Computed values

- α-cristobalite SiO2(101) surface with 4.9 single silanols/nm², etch step (*O)3SiF + CF4(g) → (*O)2SiF2 + *OCF3 (CF4 breaking the Si-O back bond), 1.63 nm² supercell: transition-state theory on HSE06-D3(BJ)//r2SCAN+rVV10 (remark: r2SCAN+rVV10 missed its lab check on barriers) common logarithm of the rate in s⁻¹ per empty site for crossing the barrier from the gas at 1 Torr and 25 °C -58.8, common logarithm of the rate in s⁻¹ per empty site for crossing the barrier from the gas at 1 Torr and 250 °C -32.7, common logarithm of the rate in s⁻¹ per empty site for crossing the barrier from the gas at 1 Torr and 600 °C -18.6, log10 of the rate constant in s⁻¹ for reaction from the adsorbed state at 25 °C -50.7, log10 of the rate constant in s⁻¹ for reaction from the adsorbed state at 250 °C -23.9
- mono-Cl-terminated Si(100)-(2×1) (one Cl bonded to each dimer atom), etch step (*Si)2GeCl2 + Cl2(g) → (*Si)GeCl3 + *SiCl (Cl2 breaking the Ge-Si back bond; once the site has reacted with 1 Cl2; Ge in place of the reacting Si atom), surface unit cell of 1.18 nm²: transition-state theory on r2SCAN+rVV10 (remark: this method missed its lab check on barriers; a lower path may exist; includes the strain of a crowded layer) log10 of the pseudo-first-order rate constant in s⁻¹ per free site, from the gas at 1 Torr and 25 °C -4.9, log10 of the pseudo-first-order rate constant in s⁻¹ per free site, from the gas at 1 Torr and 250 °C -1.8, log10 of the pseudo-first-order rate constant in s⁻¹ per free site, from the gas at 1 Torr and 600 °C -0.1, log10 of the rate constant (s⁻¹) from the adsorbed state at 25 °C 2.1, log10 of the rate constant (s⁻¹) from the adsorbed state at 250 °C 6.1
- clean Si(001)-2×1, reaction SiH3CH3(g) → SiH2CH3* + H* (dissociative adsorption) at the two atoms of one dimer (bare Ge and bare Ge), 2.36 nm² cell: transition-state theory on rev-vdW-DF2//r2SCAN+rVV10 (remark: r2SCAN+rVV10 missed its lab check on barriers) lg(r/s⁻¹) per free surface site, gas → TS, 1 Torr, 400 °C 0.3, lg(r/s⁻¹) per free surface site, gas → TS, 1 Torr, 600 °C 0.7, lg(r/s⁻¹) per free surface site, gas → TS, 1 Torr, 800 °C 1.1, lg(r/s⁻¹) per free surface site, gas → TS, 1 Torr, 1000 °C 1.4, log10 of the rate constant in s⁻¹ from the adsorbed state at 400 °C 7.4, log10 of the rate constant in s⁻¹ from the adsorbed state at 600 °C 8.5
- β-Si3N4(0001) with a NH2 coverage of 6.0 nm⁻² and a NH coverage of 6.0 nm⁻², etch step (*N)2(*NH)Si(NH2) + H2O(g) → (*N)(*NH)Si(NH2)(OH) + *NH (H2O breaking the Si-N back bond (to *N)), surface unit cell of 1.50 nm²: transition-state theory on ωB97M-V//r2SCAN+rVV10 (remark: r2SCAN+rVV10 missed its lab check on barriers; the saddle may be that of another motion) log10 of the pseudo-first-order rate constant in s⁻¹ per free site, from the gas at 1 Torr and 25 °C -32.5, log10 of the pseudo-first-order rate constant in s⁻¹ per free site, from the gas at 1 Torr and 250 °C -18.1, log10 of the pseudo-first-order rate constant in s⁻¹ per free site, from the gas at 1 Torr and 600 °C -10.3, log10 of the rate constant (s⁻¹) from the adsorbed state at 25 °C -28.5, log10 of the rate constant (s⁻¹) from the adsorbed state at 250 °C -11.5, log10 of the rate constant (s⁻¹) from the adsorbed state at 600 °C -2.4